- Al<sub>8</sub>Cu<sub>4</sub>U in I4/mmm: PBEsol mean density of states in a window of roughly ±0.4 eV centred on E<sub>F</sub> 0.697 states/eV per atom, spin polarization near E<sub>F</sub> 49.56 %, largest local magnetic moment (spin contribution) 2.164 Bohr magnetons
- AlTi<sub>3</sub>C in R-3m, Br<sub>C</sub> center, 1 in 7: r2SCAN mean density of states in a window of roughly ±0.4 eV centred on E<sub>F</sub> 0.795 states/eV per atom
- Mn5Si3-type Y<sub>5</sub>Si<sub>3</sub>: AM05 mean density of states in a window of roughly ±0.4 eV centred on E<sub>F</sub> 0.685 states/eV per atom
- Mo4MnB2Si in Fmmm, Cr substituting for Mo, 1 in 16: r2SCAN (remark: not the ground state) mean density of states in a window of roughly ±0.4 eV centred on E<sub>F</sub> 0.530 states/eV per atom, spin polarization near E<sub>F</sub> 22.17 %, total spin magnetic moment of the cell 12.43 Bohr magnetons, largest local magnetic moment (spin contribution) 2.713 Bohr magnetons
- Pt<sub>7</sub>PdW<sub>2</sub>Mo<sub>2</sub> in Pmm2: LDA mean density of states in a window of roughly ±0.4 eV centred on E<sub>F</sub> 0.569 states/eV per atom
- FeOsBaO<sub>6</sub> in P312, neutral Ar<sub>i</sub> center, 27-atom cell: MGGAC mean density of states in a window of roughly ±0.4 eV centred on E<sub>F</sub> 0.346 states/eV per atom, spin polarization near E<sub>F</sub> -60.69 %, total spin magnetic moment of the cell 6.003 Bohr magnetons, largest local magnetic moment (spin contribution) 1.421 Bohr magnetons
- V<sub>7</sub>Ta<sub>3</sub>Ge<sub>6</sub> in P-62m, neutral Va<sub>V</sub> center (8-fold site), 32-atom cell: r2SCAN mean density of states in a window of roughly ±0.4 eV centred on E<sub>F</sub> 0.666 states/eV per atom
- Ga<sub>3</sub>Nb<sub>4</sub>Ta in C2/c, neutral v<sub>Nb</sub> center, 32-atom cell: r²SCAN+SOC mean density of states in a window of roughly ±0.4 eV centred on E<sub>F</sub> 0.608 states/eV per atom
- Zn<sub>2</sub>Au<sub>3</sub>Cu<sub>3</sub>Y<sub>8</sub> in I4/mmm: HISS mean density of states in a window of roughly ±0.4 eV centred on E<sub>F</sub> 0.487 states/eV per atom
- HfTa3C2 in P-3m1, Ti substituting for Hf, 1 in 6: r2SCAN mean density of states in a window of roughly ±0.4 eV centred on E<sub>F</sub> 0.478 states/eV per atom
- In<sub>3</sub>Se<sub>4</sub> in R-3m, Pd<sub>In</sub> center (3-fold site), 1 in 12: r²SCAN+rVV10 mean density of states in a window of roughly ±0.4 eV centred on E<sub>F</sub> 0.203 states/eV per atom
- RhY<sub>4</sub> in I-42d, Pd<sub>Rh</sub> center, 1 in 6: HSE06 (remark: doubtful) mean density of states in a window of roughly ±0.4 eV centred on E<sub>F</sub> 0.802 states/eV per atom, largest local magnetic moment (spin contribution) 0.088 Bohr magnetons
- Al<sub>8</sub>CoTi<sub>3</sub> in P2/m, neutral v<sub>Al</sub> center (site 4 of 5), 24-atom cell: r²SCAN+rVV10 mean density of states in a window of roughly ±0.4 eV centred on E<sub>F</sub> 0.556 states/eV per atom
- Bi<sub>2</sub>InTe<sub>4</sub> in R-3m, neutral Te<sub>In</sub> center, 28-atom cell: LDA mean density of states in a window of roughly ±0.4 eV centred on E<sub>F</sub> 0.361 states/eV per atom
- BiCdSb in P1, neutral Bi<sub>Cd</sub> center (site 2 of 2), 36-atom cell: r²SCAN+D3(BJ)-ATM mean density of states in a window of roughly ±0.4 eV centred on E<sub>F</sub> 0.395 states/eV per atom
- ZnAg<sub>2</sub>La<sub>5</sub> in I4/mcm, neutral v<sub>Ag</sub> center, 32-atom cell: LDA mean density of states in a window of roughly ±0.4 eV centred on E<sub>F</sub> 1.217 states/eV per atom